Simulation summary

RPBE gives Pt5La [P6/mmm] (remark: doubtful: it includes the strain energy of another functional's geometry) a formation energy from the elements of -0.75 eV/atom.
DFT-PBE gives WNbSe4 [C2/m] (remark: doubtful: it includes the strain energy of another functional's geometry) a formation energy from the elements of -0.67 eV/atom.
DFT-PBEsol predicts that orthorhombic chromium monoboride has a formation energy from the elements of -0.58 eV/atom. Experiment gives it a formation enthalpy of -75.3 kJ/mol, or -0.39 eV/atom (298.15 K).
MACE-MPA-0 (machine-learned potential) gives ordered Mg0.2Zn0.8S [I-4] a formation energy from the elements of -0.93 eV/atom.
r2SCAN+D3(BJ) gives a sheet of ordered InTe0.5Se0.5 [Pmn2_1] (layer number N = 1) a formation energy from the elements of -0.49 eV/atom.
DFT-PBE gives PtPdTe2 [R3m] a formation energy from the elements of -0.31 eV/atom.
AM05 predicts that SnSi5C4Ge2 [P3m1] (remark: doubtful: it includes the strain energy of another functional's geometry) has a formation energy from the elements of 0.33 eV/atom.
DFT-PBEsol gives Fe2Cu4PtNi [Amm2] a formation energy from the elements of 0.05 eV/atom.
PBE+D3(BJ) gives a sheet of In4Ga2Se5S [Cm] (1 layer) a formation energy from the elements of -0.46 eV/atom.
WC gives wurtzite GaP [P63mc] a formation energy from the elements of -0.38 eV/atom. In experiments on GaP (zincblende, F-43m), the formation enthalpy is -102.5 kJ/mol (300 K).
MACE-MPA-0 (machine-learned potential) predicts that NaH3SeO5 [Cc] has a formation energy from the elements of -1.23 eV/atom.
SevenNet-l3i5 (machine-learned potential) gives ordered MgS0.5Se0.5 [P3m1] a formation energy from the elements of -1.33 eV/atom.
DFT-PBE predicts that MoWTa [Fmm2] has a formation energy from the elements of -0.08 eV/atom.
PBE+D3(BJ) predicts that SnGeSi [C2/m] (remark: doubtful: it includes the strain energy of another functional's geometry) has a formation energy from the elements of 0.08 eV/atom.
TPSS predicts that Ta7ZrC8 [P2/m] (remark: doubtful: it includes the strain energy of another functional's geometry) has a formation energy from the elements of -0.76 eV/atom.
MACE-MPA-0 (machine-learned potential) gives a sheet of GeSb2Te4 [R3m] (1 layer) (remark: doubtful: it includes the strain energy of another functional's geometry) a formation energy from the elements of -0.13 eV/atom.